Relaxed structures from a DFT study of atomic H adsorbed on Si-terminated IrSi(011) (axes b < a < c) precovered with 8.3 I per nm²

They can include metastable forms and reference structures, such as a clean host or a free molecule. Learned potentials proposed many of the starting structures, and made any amorphous part.

A slab (HI13Ir48Si48), relaxed in rev-vdW-DF2 with the first 48 atoms held:
110
Lattice="13.176 0 0 -5.5698 11.9409 0 0 0 22.5" pbc="T T F"
Si 6.923 2.416 6
Si -0.296 2.818 6
Si 2.237 5.401 6
Si 8.194 5.803 6
Si -2.449 8.386 6
Si 3.507 8.788 6
Si 6.04 11.371 6
Si -1.179 11.774 6
Ir 0.398 0.6 6.788
Ir 4.62 2.107 6.788
Ir 8.888 3.585 6.788
Ir -0.066 5.092 6.788
Ir 4.201 6.571 6.788
Ir 8.423 8.078 6.788
Ir -0.485 9.556 6.788
Ir 3.737 11.063 6.788
Ir 6.696 0.194 7.05
Ir 10.963 1.672 7.05
Ir 2.009 3.179 7.05
Ir 6.277 4.657 7.05
Ir -2.677 6.164 7.05
Ir 1.59 7.643 7.05
Ir 5.812 9.15 7.05
Ir -3.096 10.628 7.05
Si 2.703 0.961 7.837
Si 8.66 1.364 7.837
Si 11.193 3.947 7.837
Si 3.973 4.349 7.837
Si 6.506 6.932 7.837
Si -0.713 7.334 7.837
Si 1.82 9.917 7.837
Si 7.777 10.319 7.837
Si 12.434 0.724 8.916
Si 5.215 1.126 8.916
Si 7.747 3.709 8.916
Si 0.528 4.111 8.916
Si 3.061 6.694 8.916
Si 9.018 7.096 8.916
Si -1.625 9.68 8.916
Si 4.331 10.082 8.916
Ir 10.131 0.415 9.704
Ir 1.222 1.894 9.704
Ir 5.444 3.401 9.704
Ir 9.712 4.879 9.704
Ir 0.758 6.386 9.704
Ir 5.025 7.864 9.704
Ir -3.929 9.371 9.704
Ir 0.339 10.849 9.704
Ir 7.539 1.503 9.943
Ir -1.385 2.98 9.948
Ir 2.83 4.495 9.924
Ir 2.428 8.941 9.915
Ir 3.322 0.015 9.99
Ir 7.127 5.984 9.999
Ir -1.829 7.507 10.049
Ir 6.661 10.483 9.999
Si 7.313 8.27 10.743
Si -4.518 11.631 10.729
Si 3.47 2.319 10.765
Si 9.498 2.659 10.794
Si -1.183 5.266 10.785
Si 4.811 5.655 10.755
Si 0.211 8.593 10.767
Si 2.66 11.214 10.761
Si 6.147 2.516 11.785
Si -0.806 11.049 11.789
Si 5.158 11.431 11.845
Si 0.153 2.138 11.86
Si 8.666 5.087 11.86
Si 1.413 5.547 11.88
Si 3.905 8.04 11.852
Si -3.334 8.468 11.857
Ir 6.787 0.311 12.541
Ir 11.016 1.803 12.575
Ir 6.35 4.799 12.603
Ir 5.822 9.224 12.631
Ir 2.091 3.288 12.675
Ir -2.599 6.264 12.711
Ir 1.654 7.811 12.701
Ir -3.079 10.742 12.659
Ir 4.154 1.333 12.812
Ir -0.51 4.355 12.809
Ir 3.705 5.824 12.806
Ir -1.012 8.791 12.806
Ir 7.47 11.759 12.756
Ir 8.42 2.85 12.93
Ir 7.912 7.328 12.851
Ir 3.274 10.362 12.863
Si 0.921 10.024 13.448
Si 4.441 3.583 13.455
Si 1.874 1.035 13.643
Si 9.001 0.631 13.734
Si 10.428 3.953 13.695
Si -0.265 6.593 13.679
Si 5.608 7.011 13.664
Si 8.044 9.605 13.691
H 5.489 9.476 14.175
I 11.861 0.725 14.938
I 5.522 0.375 14.99
I -2.259 9.621 15.025
I 6.875 3.706 15.073
I 9.2 6.521 15.056
I 2.71 4.531 15.21
I 2.452 8.948 15.267
I 2.024 1.115 16.222
I -0.186 6.652 16.24
I 5.358 6.917 16.223
I 10.733 3.707 16.261
I 7.694 9.713 16.28
I 8.71 0.488 16.378

A slab (HI13Ir48Si48), relaxed in rev-vdW-DF2 with the first 48 atoms held:
110
Lattice="13.176 0 0 -5.5698 11.9409 0 0 0 22.5" pbc="T T F"
Si 6.923 2.416 6
Si -0.296 2.818 6
Si 2.237 5.401 6
Si 8.194 5.803 6
Si -2.449 8.386 6
Si 3.507 8.788 6
Si 6.04 11.371 6
Si -1.179 11.774 6
Ir 0.398 0.6 6.788
Ir 4.62 2.107 6.788
Ir 8.888 3.585 6.788
Ir -0.066 5.092 6.788
Ir 4.201 6.571 6.788
Ir 8.423 8.078 6.788
Ir -0.485 9.556 6.788
Ir 3.737 11.063 6.788
Ir 6.696 0.194 7.05
Ir 10.963 1.672 7.05
Ir 2.009 3.179 7.05
Ir 6.277 4.657 7.05
Ir -2.677 6.164 7.05
Ir 1.59 7.643 7.05
Ir 5.812 9.15 7.05
Ir -3.096 10.628 7.05
Si 2.703 0.961 7.837
Si 8.66 1.364 7.837
Si 11.193 3.947 7.837
Si 3.973 4.349 7.837
Si 6.506 6.932 7.837
Si -0.713 7.334 7.837
Si 1.82 9.917 7.837
Si 7.777 10.319 7.837
Si 12.434 0.724 8.916
Si 5.215 1.126 8.916
Si 7.747 3.709 8.916
Si 0.528 4.111 8.916
Si 3.061 6.694 8.916
Si 9.018 7.096 8.916
Si -1.625 9.68 8.916
Si 4.331 10.082 8.916
Ir 10.131 0.415 9.704
Ir 1.222 1.894 9.704
Ir 5.444 3.401 9.704
Ir 9.712 4.879 9.704
Ir 0.758 6.386 9.704
Ir 5.025 7.864 9.704
Ir -3.929 9.371 9.704
Ir 0.339 10.849 9.704
Ir -1.375 2.966 9.921
Ir 2.828 4.491 9.921
Ir 7.108 5.975 9.943
Ir 2.449 8.981 9.941
Ir 3.35 0.023 10.029
Ir 7.543 1.522 9.998
Ir -1.834 7.503 10.021
Ir 6.668 10.489 10.046
Si 3.465 2.325 10.736
Si 4.797 5.66 10.728
Si 0.191 8.611 10.729
Si 2.627 11.252 10.739
Si -4.484 11.609 10.732
Si 9.561 2.629 10.763
Si -1.161 5.251 10.75
Si 7.297 8.238 10.798
Si 6.084 2.404 11.781
Si 8.589 5.107 11.784
Si 0.092 2.051 11.864
Si 1.352 5.403 11.861
Si 3.885 7.983 11.866
Si -3.349 8.457 11.857
Si -0.752 10.957 11.855
Si 5.126 11.429 11.865
Ir 6.298 4.765 12.515
Ir 1.56 7.694 12.51
Ir 2.065 3.203 12.642
Ir -2.597 6.241 12.605
Ir 6.758 0.214 12.653
Ir 10.942 1.756 12.668
Ir 5.84 9.172 12.666
Ir -3.095 10.721 12.667
Ir 7.367 11.693 12.734
Ir 4.132 1.266 12.768
Ir 8.33 2.817 12.798
Ir -0.562 4.276 12.789
Ir 3.67 5.778 12.781
Ir -1.025 8.734 12.798
Ir 3.212 10.207 12.778
Ir 7.929 7.293 12.9
Si 4.401 3.538 13.411
Si 10.266 4.011 13.455
Si 1.82 0.968 13.605
Si -0.247 6.525 13.649
Si 9.005 0.629 13.666
Si 5.613 6.892 13.665
Si 8.059 9.565 13.712
Si 1.04 9.729 13.707
H 12.845 0.223 14.267
I 5.382 0.49 15.005
I 6.873 3.653 14.967
I -2.246 9.562 15.011
I 4.626 9.747 14.993
I 9.346 6.265 15.068
I 2.718 4.443 15.184
I -1.355 2.925 15.253
I 1.769 1.069 16.163
I -0.256 6.288 16.214
I 8.963 0.868 16.258
I 5.476 6.601 16.273
I 1.254 9.557 16.288
I 7.798 9.608 16.316

A slab (I13Ir48Si48), relaxed in rev-vdW-DF2 with the first 48 atoms held:
109
Lattice="13.176 0 0 -5.5698 11.9409 0 0 0 22.5" pbc="T T F"
Si 6.923 2.416 6
Si -0.296 2.818 6
Si 2.237 5.401 6
Si 8.194 5.803 6
Si -2.449 8.386 6
Si 3.507 8.788 6
Si 6.04 11.371 6
Si -1.179 11.774 6
Ir 0.398 0.6 6.788
Ir 4.62 2.107 6.788
Ir 8.888 3.585 6.788
Ir -0.066 5.092 6.788
Ir 4.201 6.571 6.788
Ir 8.423 8.078 6.788
Ir -0.485 9.556 6.788
Ir 3.737 11.063 6.788
Ir 6.696 0.194 7.05
Ir 10.963 1.672 7.05
Ir 2.009 3.179 7.05
Ir 6.277 4.657 7.05
Ir -2.677 6.164 7.05
Ir 1.59 7.643 7.05
Ir 5.812 9.15 7.05
Ir -3.096 10.628 7.05
Si 2.703 0.961 7.837
Si 8.66 1.364 7.837
Si 11.193 3.947 7.837
Si 3.973 4.349 7.837
Si 6.506 6.932 7.837
Si -0.713 7.334 7.837
Si 1.82 9.917 7.837
Si 7.777 10.319 7.837
Si 12.434 0.724 8.916
Si 5.215 1.126 8.916
Si 7.747 3.709 8.916
Si 0.528 4.111 8.916
Si 3.061 6.694 8.916
Si 9.018 7.096 8.916
Si -1.625 9.68 8.916
Si 4.331 10.082 8.916
Ir 10.131 0.415 9.704
Ir 1.222 1.894 9.704
Ir 5.444 3.401 9.704
Ir 9.712 4.879 9.704
Ir 0.758 6.386 9.704
Ir 5.025 7.864 9.704
Ir -3.929 9.371 9.704
Ir 0.339 10.849 9.704
Ir 7.538 1.504 9.945
Ir -1.383 2.979 9.945
Ir 2.831 4.498 9.923
Ir 2.429 8.94 9.914
Ir 6.658 10.486 9.923
Ir 3.319 0.02 10.002
Ir 7.136 5.995 10.024
Ir -1.828 7.506 10.041
Si 7.285 8.295 10.744
Si -4.543 11.63 10.739
Si 3.468 2.323 10.76
Si 9.503 2.651 10.793
Si -1.178 5.264 10.785
Si 4.811 5.66 10.762
Si 0.211 8.592 10.769
Si 2.665 11.214 10.76
Si 6.15 2.514 11.787
Si -0.813 11.037 11.791
Si 0.158 2.127 11.863
Si 8.667 5.067 11.863
Si 1.421 5.548 11.879
Si 3.918 8.05 11.869
Si -3.337 8.451 11.855
Si 5.176 11.409 11.852
Ir 6.786 0.301 12.542
Ir 5.905 9.199 12.531
Ir 11.022 1.793 12.563
Ir 6.343 4.788 12.615
Ir 2.099 3.289 12.669
Ir -2.584 6.246 12.701
Ir 1.655 7.811 12.699
Ir -3.09 10.717 12.652
Ir 4.145 1.319 12.807
Ir -0.497 4.346 12.806
Ir 3.709 5.835 12.813
Ir 7.923 7.286 12.83
Ir -1.01 8.788 12.81
Ir 3.293 10.341 12.848
Ir 7.493 11.771 12.797
Ir 8.427 2.837 12.934
Si 4.438 3.579 13.445
Si 0.928 10.017 13.45
Si 9.007 0.609 13.74
Si 1.871 1.032 13.654
Si 10.441 3.936 13.691
Si -0.261 6.59 13.678
Si 5.605 7.061 13.67
Si 7.981 9.588 13.708
I 5.507 0.376 14.981
I 11.788 0.648 14.952
I 9.202 6.519 15.04
I -2.276 9.62 15.019
I 6.883 3.698 15.077
I 2.723 4.529 15.21
I 2.493 8.957 15.255
I 1.991 1.121 16.227
I 10.761 3.71 16.249
I -0.169 6.664 16.238
I 5.36 6.919 16.232
I 7.693 9.685 16.3
I 8.66 0.503 16.399
